{"formula": "Nb4WC2N3", "sg": "P-6m2, No. 187", "case": "Mo_W defect, 1 out of 4", "xc": "HSE06", "substitution energy [eV]": -0.02}
{"formula": "ordered Cd0.5Zn0.5S0.75Se0.25", "sg": "Cm, No. 8", "xc": "HSE06", "E_f [eV/atom]": -0.85}
{"formula": "CaLa2Zn", "sg": "Immm, No. 71", "case": "(010) face, 10.8 Å thick film", "xc": "HSE06", "electron work function [eV]": 2.74}
{"formula": "ZrFe", "sg": "Pm-3m", "case": "neutral Fe-on-Zr antisite, 32-atom cell, Zr-rich", "xc": "MACE-MPA-0 (machine-learned potential)", "energy of formation [eV]": 1.61}
{"formula": "ordered BaCuP0.5Sb0.25As0.25", "sg": "Imm2, No. 44", "xc": "PET-MAD-S 1.6 (machine-learned potential)", "polycrystalline shear modulus in the Voigt-Reuss-Hill approximation [GPa]": 32.50, "E_VRH [GPa]": 81.40, "highest zone-center phonon frequency of the computed cell [cm⁻¹]": 239.2, "mixing enthalpy with respect to P-6m2 Ba2Cu2PAs and P-6m2 Ba2Cu2PSb [meV per atom]": 2.250, "Poisson's ratio (Voigt–Reuss–Hill average)": 0.253, "longitudinal sound velocity vl (polycrystalline) [km/s]": 4.107}
{"formula": "SrSnF6", "sg": "Fm-3m, No. 225", "case": "(001) face, 17.5 Å thick film", "xc": "HSE06", "electron affinity (EA) [eV]": 3.28}
{"formula": "RbLi2YCl6", "sg": "R-3, No. 148", "xc": "r2SCAN", "a-axis lattice constant [angstrom]": 6.564, "cell parameter along the c axis [angstrom]": 23.58}
{"formula": "SrVSi2O7", "sg": "Cmcm, No. 63", "case": "P_O defect (site 4 of 4), 1 out of 28", "xc": "WC", "remark": "doubtful: it includes the strain energy of another functional's geometry", "substitution energy [eV]": 6.21}
{"formula": "NiB2VO6", "sg": "R-3, No. 148", "case": "Au_Ni defect, 1 out of 4", "xc": "HSE06", "remark": "not the ground state", "net spin magnetic moment per cell [Bohr magnetons]": 9, "max. atomic spin moment ms [Bohr magnetons]": 1.768}
{"formula": "ordered Mg0.125Hg0.125Zn0.75S0.5Se0.5", "sg": "Fmm2, No. 42", "xc": "HSE06", "E_f [eV/atom]": -0.90}
{"formula": "Ti2Nb2CN3", "sg": "P4/mmm, No. 123", "xc": "MACE-MPA-0 (machine-learned potential)", "E_f [eV/atom]": -1.19}
{"formula": "hcp Ru", "sg": "P63/mmc", "case": "(10-11) surface, 4.1 Å film", "xc": "r²SCAN+D3(BJ)-ATM", "electron work function [eV]": 4.99, "lab value": "Ru (P63/mmc): work function 4.6 eV (polycrystal)"}
{"formula": "BaCaSbBr", "sg": "R-3m, No. 166", "case": "V_Br^0 defect, 32-atom supercell, referenced to the pure elements", "xc": "HSE06", "remark": "doubtful: it includes the strain energy of another functional's geometry", "energy of formation [eV]": 4.18}
{"formula": "LaRuSn", "sg": "C2/m", "xc": "HSE06", "remark": "doubtful: it includes the strain energy of another functional's geometry", "E_f [eV/atom]": -0.68}
{"formula": "Ta3Re3S11Cl", "sg": "P1", "case": "close pair", "xc": "HSE06+D3(BJ)", "remark": "doubtful: the average over energy may be far from the value at the Fermi level itself, and can even change the other way", "density of electronic states g(E) within roughly 0.4 eV on either side of the Fermi level [states/eV per atom]": 0.106}
{"formula": "RbKMnF6", "sg": "F-43m, No. 216", "case": "(110) face, 5.9 Å thick film", "xc": "r2SCAN", "surface energy σ [J m-2]": 0.19}
{"formula": "Ga2Al3N3P2", "sg": "R3m", "xc": "optB88-vdW", "density of electronic states g(E) within roughly 0.4 eV on either side of the Fermi level [states/eV per atom]": 0.075}
{"formula": "ordered W0.2Mo0.8SSe", "sg": "Cm, No. 8", "case": "two-dimensional crystal, 1L", "xc": "r²SCAN+D3(BJ)", "remark": "doubtful", "electron affinity (EA) [eV]": 4.14}
{"formula": "Ba2AuCu", "sg": "R3m, No. 160", "case": "(11-20) face, 6.8 Å thick film", "xc": "r2SCAN", "average nearest-neighbor distance ⟨dNN⟩ [angstrom]": 2.922, "film thickness measured between the outermost atomic centers [angstrom]": 4.525, "minimum atomic pair distance r_min [angstrom]": 2.557}
{"formula": "VSe", "sg": "Cmcm, No. 63", "case": "Mo_V defect, 1 out of 16", "xc": "LDA", "remark": "doubtful: it includes the strain energy of another functional's geometry", "substitution energy [eV]": 1.20}
{"formula": "PdPtSn", "sg": "P31m, No. 157", "case": "C_i^0 defect, 27-atom supercell, referenced to the pure elements", "xc": "GAM", "remark": "doubtful: it includes the strain energy of another functional's geometry", "energy of formation [eV]": 4.68}
{"formula": "TaCrGaC", "sg": "P-3m1, No. 164", "case": "Si_C defect (next to 6 Cr), 1 out of 8", "xc": "PBEsol+DMFT", "remark": "doubtful: the result may owe much to the strain of another method's geometry", "largest long-lived d-shell local moment in the paramagnetic state [Bohr magnetons]": 0.953, "largest equal-time local magnetic moment of any d shell [Bohr magnetons]": 2.236}
{"formula": "galena (PbS)", "sg": "Fm-3m", "case": "neutral Pb interstitial, 32-atom cell, Pb-rich", "xc": "MACE-MPA-0 (machine-learned potential)", "energy of formation [eV]": 2.27}
{"formula": "CdHg5Se2Te4", "sg": "Cm, No. 8", "case": "Se_i^0 defect, 36-atom supercell, referenced to the pure elements", "xc": "HSE06", "remark": "doubtful: it includes the strain energy of another functional's geometry", "energy of formation [eV]": 1.43}
{"formula": "LaMnNP", "sg": "P4/nmm, No. 129", "xc": "PBEsol", "a-axis lattice constant [angstrom]": 3.767, "cell parameter along the c axis [angstrom]": 8.174}
{"formula": "CaTcF6", "sg": "Fm-3m, No. 225", "xc": "r2SCAN", "density of electronic states g(E) within roughly 0.2 eV on either side of the Fermi level [states/eV per atom]": 1.927}
{"formula": "AgInSTe", "sg": "Cc", "case": "(010) surface, 8.6 Å film", "xc": "PET-OMat-S+D3(BJ) (machine-learned potential)", "surface energy σ [J m-2]": 0.47}
{"formula": "Cu3Si", "sg": "Pm-3m", "case": "(111) surface, 4.2 Å film", "xc": "HSE06", "density of electronic states g(E) within roughly 0.2 eV on either side of the Fermi level [states/eV per atom]": 0.275}
{"formula": "CdGa2O4", "sg": "Ama2, No. 40", "case": "N_O defect (site 1 of 3), 1 out of 24", "xc": "PBEsol", "net spin magnetic moment per cell [Bohr magnetons]": 1, "max. atomic spin moment ms [Bohr magnetons]": 0.490}
{"formula": "Y3Ir7B2", "sg": "C2/m, No. 12", "case": "V_B^0 defect, 36-atom host supercell", "xc": "r2SCAN", "mean radial shift ⟨Δr⟩ of the defect's first neighbours (negative if inward) [angstrom]": 0.014, "maximum host-atom displacement [angstrom]": 0.156}
{"formula": "CuZn2P2O8", "sg": "P-1, No. 2", "xc": "r²SCAN+D3(BJ)", "E_f [eV/atom]": -2.01}
{"formula": "Mg3Zn3S5Se", "sg": "Cm, No. 8", "case": "(010) face, 11.8 Å thick film", "xc": "HSE06", "electron affinity (EA) [eV]": 3.04}